DFT results

Within PBEsol, TiAgCuAl (F-43m) is found to have a lowest Γ-point phonon frequency excluding acoustic modes (imaginary reported as negative) of 123.2 cm^-1.
Sc2YAlN4 (Cm) was studied in PBEsol, where its lowest Γ-point phonon frequency excluding acoustic modes (imaginary reported as negative) equals 178.6 cm^-1.
HfSiO4 (F-43m) was studied in r2SCAN, where its lowest Γ-point phonon frequency excluding acoustic modes (imaginary reported as negative) equals 44.21 cm^-1.
Fe3Pd (Pmmn) was studied in EAM (force field), where its lowest Γ-point phonon frequency excluding acoustic modes (imaginary reported as negative) equals 97.01 cm^-1.